Computed values

Q: What does ωB97M-V/SMD//B3LYP-D4 with 12 explicit outer waters plus a DLPNO-CCSD(T) correction found without them give for the reaction [Pt(H2O)4]²⁺ + C3H4N2 ⇌ [Pt(C3H4N2)(H2O)3]²⁺ + H2O in aqueous solution (ligand, in any protonation state: pyrazole) (remark: the same calculation in ωB97M-V/SMD missed its lab check; the method's mean absolute error on like measurements is 2.3 log units)?
A: The log10 of the binding constant at 25 °C is 12.6.

Q: What does ωB97M-V/C-PCM//B3LYP-D4 with no outer waters give for the reaction [Cu(H2O)6]²⁺ + CH4N2S ⇌ [Cu(CH4N2S)(H2O)5]²⁺ + H2O in aqueous solution (ligand, in any protonation state: thiourea) (remark: the same calculation in ωB97M-V/SMD missed its lab check; a structure keeps a stray imaginary mode)?
A: The log10 of the binding constant at 25 °C is 3.1.

Q: What does PBE0-D3(BJ)/SMD//B3LYP-D4 with 12 explicit outer waters give for the aqueous equilibrium [BiCl(H2O)7]²⁺ + Cl⁻ ⇌ [BiCl2(H2O)6]⁺ + H2O (remark: the same calculation in ωB97M-V/SMD missed its lab check; the method's mean absolute error on like measurements is 2.2 log units)?
A: The log10 of the binding constant at 25 °C is -0.4.

Q: What does DLPNO-CCSD(T)/CBS//B3LYP-D4 plus ωB97M-V/SMD solvation with no outer waters give for [In(H2O)6]³⁺(aq) + C3H3N2⁻(aq) ⇌ [In(C3H4N2)(OH)(H2O)4]²⁺(aq) + H2O (ligand, in any protonation state: imidazole) (remark: the same calculation in ωB97M-V/SMD missed its lab check; the method's mean absolute error on like measurements is 9.5 log units)?
A: The log10 of the binding constant at 25 °C is 24.5.

Task: estimate the ωB97M-V/SMD//B3LYP-D4 with no outer waters result for the aqueous equilibrium [Ru(H2O)6]³⁺ + C4H4NO2⁻ ⇌ [Ru(C4H4NO2)(H2O)5]²⁺ + H2O (ligand, in any protonation state: succinimidate) (remark: this method missed its lab check; the method's mean absolute error on like measurements is 8.1 log units).
Answer: log10 of the binding constant at 25 °C 23.0 and standard Gibbs energy of reaction at 25 °C -131.5 kJ/mol

Task: estimate the r2SCAN-D4/SMD//B3LYP-D4 with no outer waters result for [Ga(H2O)6]³⁺(aq) + CO3²⁻(aq) ⇌ [Ga(HCO3)(OH)(H2O)4]⁺(aq) + H2O (ligand, in any protonation state: carbonate) (remark: the same calculation in ωB97M-V/SMD missed its lab check; the method's mean absolute error on like measurements is 8.8 log units).
Answer: log10 of the binding constant at 25 °C 32.0

Q: What does DLPNO-CCSD(T)/CBS//B3LYP-D4 plus ωB97M-V/SMD solvation with no outer waters give for the aqueous equilibrium [Y(H2O)8]³⁺ + NH3 ⇌ [Y(NH3)(H2O)7]³⁺ + H2O (remark: the same calculation in ωB97M-V/SMD missed its lab check; the method's mean absolute error on like measurements is 9.5 log units)?
A: The log10 of the binding constant at 25 °C is 1.6.

Task: estimate the r2SCAN-D4/SMD//B3LYP-D4 with no outer waters result for the aqueous-phase complexation of [MoF5(H2O)]⁻ with F⁻ yielding [MoF6]²⁻ and H2O (remark: the same calculation in ωB97M-V/SMD missed its lab check; the method's mean absolute error on like measurements is 8.8 log units).
Answer: log10 of the binding constant at 25 °C 14.9